Simulation summary

1. trigonal Ti2NbC3 in P-3m1, neutral Vac_Ti defect, 24-atom cell: DFT (r2SCAN) avg. 1NN radial relaxation around the defect (+ outward, − inward) 0.067 Å, maximum host-atom displacement Δr_max 0.075 Å
2. Rh in Fm-3m, Mg substituting for Rh, 1 in 27: optB88-vdW N(E) within ~0.4 eV of E_F 1.418 states/eV per atom
3. cubic Bi3Ba in Pm-3m: rev-vdW-DF2 (remark: doubtful) N(E) within ~0.4 eV of E_F 0.581 states/eV per atom
4. Sr2Ag3GaAl4 in P-4m2, Zr substituting for Sr, 12.5% Zr: DFT-PBEsol N(E) within ~0.4 eV of E_F 0.438 states/eV per atom
5. rhombohedral AlLu3O6 in R-3, neutral Lu_i defect, 40-atom cell: r2SCAN+D4 calculated widest band gap in the vicinity of the Fermi level 3.007 eV, calculated gap between the highest occupied and lowest unoccupied levels 1.250 eV
6. hexagonal ZnNi6Mn in P-6m2, neutral Mn_Ni defect (site 1 of 2), 24-atom cell: hybrid DFT (HSE06) N(E) within ~0.4 eV of E_F 0.287 states/eV per atom, degree of spin polarisation around E_F -27.35 %, net magnetic moment of the simulation cell (spin only) 26.45 μB, maximum site-projected spin moment 3.915 μB
7. tetragonal SnPb7S8 in I4/mmm, Sb_Pb defect (site 1 of 2), 1 in 14: DFT (r2SCAN) calculated widest band gap in the vicinity of the Fermi level 0.505 eV, calculated gap between the highest occupied and lowest unoccupied levels 0.000 eV
8. trigonal Al6In2AsSb7 in P3m1, Ge_In defect (next to 3 As and 1 Sb), 1 in 6: r2SCAN+rVV10 ΔE_sub 1.52 eV